Simulation summary

With PBEsol+DMFT, we obtain for the (110) facet of tetragonal Pt$_{4}$RhV$_{5}$ in P4/mmm (film thickness 3.8 Å) a largest local d moment surviving at long times in the paramagnet of 0.817 μ_B, a largest instantaneous d-electron local moment of 2.099 μ_B and a mass enhancement m*/m of 1.629. With PBEsol+DMFT, we obtain for neutral $\mathrm{Ag_{Ni}}$ in orthorhombic GaNi$_{2}$AgF$_{8}$ in Cmmm (24-site supercell) a largest local d moment surviving at long times in the paramagnet of 1.942 μ_B and a largest instantaneous d-electron local moment of 1.956 μ_B. Calculations on cubic Ga$_{3}$FeSc in Pm$\bar{3}$m with PBEsol+DMFT yield a largest local d moment surviving at long times in the paramagnet of 0.565 μ_B and a largest instantaneous d-electron local moment of 1.839 μ_B. With PBEsol+DMFT, we obtain for cubic NiKCs$_{2}$F$_{6}$ in Fm$\bar{3}$m a largest local d moment surviving at long times in the paramagnet of 2.818 μ_B and a largest instantaneous d-electron local moment of 2.846 μ_B. Calculations on $\mathrm{Hg_{Au}}$ in orthorhombic AgAuRhY in Pmmm (on 1 of 8 sublattice sites) with PBEsol+DMFT yield a largest local d moment surviving at long times in the paramagnet of 0.037 μ_B and a largest instantaneous d-electron local moment of 1.141 μ_B. Calculations on orthorhombic Ni$_{4}$ZrTiHfSi$_{4}$ in Imm2 with PBEsol+DMFT yield a largest local d moment surviving at long times in the paramagnet of 0.098 μ_B, a largest instantaneous d-electron local moment of 1.594 μ_B and a mass enhancement m*/m of 1.162. With PBEsol+DMFT, we obtain for the (100) facet of orthorhombic PtNb in Pmma (film thickness 4.6 Å) a largest local d moment surviving at long times in the paramagnet of 0.276 μ_B, a largest instantaneous d-electron local moment of 1.771 μ_B and a mass enhancement m*/m of 1.161. With PBEsol+DMFT, we obtain for the (001) facet of tetragonal NiPt$_{2}$ in I4/mmm (film thickness 16.5 Å) a largest local d moment surviving at long times in the paramagnet of 0.411 μ_B, a largest instantaneous d-electron local moment of 1.085 μ_B and a mass enhancement m*/m of 1.458. With PBEsol+DMFT, we obtain for the (001) facet of orthorhombic NiPd$_{6}$Cr$_{2}$ in Fmmm (film thickness 11.6 Å) (remark: not the ground state) a largest local d moment surviving at long times in the paramagnet of 4.212 μ_B and a largest instantaneous d-electron local moment of 4.320 μ_B. With PBEsol+DMFT, we obtain for the (001) facet of triclinic Zn$_{2}$CuP$_{2}$O$_{8}$ in P$\bar{1}$ (film thickness 6.1 Å) a largest local d moment surviving at long times in the paramagnet of 0.869 μ_B and a largest instantaneous d-electron local moment of 0.942 μ_B. Calculations on Cr4VTe8 in P-3m1 with PBEsol+DMFT yield a largest local d moment surviving at long times in the paramagnet of 3.267 μ_B and a largest instantaneous d-electron local moment of 3.507 μ_B. With PBEsol+DMFT, we obtain for tetragonal Au$_{2}$Rh$_{2}$Sr$_{4}$CN in I4/mmm a largest local d moment surviving at long times in the paramagnet of 0.000 μ_B, a largest instantaneous d-electron local moment of 1.126 μ_B and a mass enhancement m*/m of 1.018. Calculations on neutral $\mathrm{Va_{S}}$ (site 4 of 4) in monoclinic V$_{5}$KS$_{8}$ in C2/m (28-site supercell) with PBEsol+DMFT yield a largest local d moment surviving at long times in the paramagnet of 0.729 μ_B and a largest instantaneous d-electron local moment of 1.960 μ_B. Calculations on tetragonal Fe$_{5}$S$_{4}$ in I4/m with PBEsol+DMFT yield a largest local d moment surviving at long times in the paramagnet of 0.726 μ_B, a largest instantaneous d-electron local moment of 1.859 μ_B and a mass enhancement m*/m of 1.952. Calculations on the (10$\bar{1}$0) facet of hexagonal AlMn$_{3}$Nb$_{2}$ in P6$_{3}$/mmc (film thickness 8.3 Å) with PBEsol+DMFT yield a largest local d moment surviving at long times in the paramagnet of 3.161 μ_B and a largest instantaneous d-electron local moment of 3.399 μ_B. Calculations on $\mathrm{Co_{Al}}$ in MoSi2-type AlAu$_{2}$ in I4/mmm (on 1 of 9 sublattice sites) with PBEsol+DMFT yield a largest local d moment surviving at long times in the paramagnet of 1.561 μ_B and a largest instantaneous d-electron local moment of 1.779 μ_B. With PBEsol+DMFT, we obtain for Co substituting for Ir (site 2 of 2) in VCrIr6 in P-6m2 (1 in 18) a largest local d moment surviving at long times in the paramagnet of 0.378 μ_B and a largest instantaneous d-electron local moment of 2.072 μ_B. With PBEsol+DMFT, we obtain for $\mathrm{Ni_{Zn}}$ in hexagonal zinc metatitanate (Ni doping level: 25%) a largest local d moment surviving at long times in the paramagnet of 1.856 μ_B and a largest instantaneous d-electron local moment of 1.899 μ_B. With PBEsol+DMFT, we obtain for Ni7Al in Fm-3m a largest local d moment surviving at long times in the paramagnet of 0.222 μ_B and a largest instantaneous d-electron local moment of 1.036 μ_B. With PBEsol+DMFT, we obtain for the (111) facet of Cu3Au-type Pd$_{3}$Mn (film thickness 8.9 Å) a largest local d moment surviving at long times in the paramagnet of 4.192 μ_B and a largest instantaneous d-electron local moment of 4.257 μ_B. Calculations on hexagonal NiY$_{2}$As$_{2}$ in P6$_{3}$/mmc with PBEsol+DMFT yield a largest local d moment surviving at long times in the paramagnet of 0.020 μ_B and a largest instantaneous d-electron local moment of 0.954 μ_B. With PBEsol+DMFT, we obtain for $\mathrm{Si_{Al}}$ (next to 6 Al and 8 Cu) in tetragonal Al$_{4}$Cu$_{3}$Co in P4/mmm (on 1 of 16 sublattice sites) a largest local d moment surviving at long times in the paramagnet of 0.242 μ_B and a largest instantaneous d-electron local moment of 1.298 μ_B. With PBEsol+DMFT, we obtain for Ni substituting for Ag in AgMnSnSe4 in Imma (1 in 4) a largest local d moment surviving at long times in the paramagnet of 3.616 μ_B and a largest instantaneous d-electron local moment of 3.791 μ_B. With PBEsol+DMFT, we obtain for a film, in (10$\bar{1}$1) orientation, of AlFe$_{3}$Ge (approximately 8 Å thick, indexed in the unit cell of the ordered structure) a largest local d moment surviving at long times in the paramagnet of 1.910 μ_B and a largest instantaneous d-electron local moment of 2.362 μ_B.